{"compound": "monoclinic ordered TiSi0.5Ge1.5", "space_group": "#5", "system": "(100) slab, 4.3 Å film", "method": "rev-vdW-DF2", "electronic DOS in a window of about ±0.2 eV centered on the Fermi energy [states/eV per atom]": 0.786}
{"compound": "trigonal ordered MoS1.25Se0.75", "space_group": "#156", "system": "bismuth substitutional on molybdenum (BiMo) (site 1 of 4), 1 in 12", "method": "PET-OMat-S+D3(BJ) (machine-learned potential)", "energy of substitution [eV]": 5.22}